Calculated properties

compound; functional; remark; 0 K thermochemical threshold energy [eV]
gas-phase dissociative ionization e⁻ + InH(OMe)2 → In(OMe)2 + H⁺ + 2 e⁻; r²SCAN-D4//ωB97X-D3(BJ); not checked against measurements; 16.28